DFT results

amorphous Ga_1Sn_1O_x was studied in DD-PBE0 (remark: a learned potential made the glass; not checked against measurements), where its optical dielectric constant equals 3.59.